Computed values

At the DFT (PBEsol) level, P_S (site 3 of 3) in ordered ZnS0.6Te0.4 (space group R3m) (substitution level 1/12) shows a substitution energy of 1.38 eV.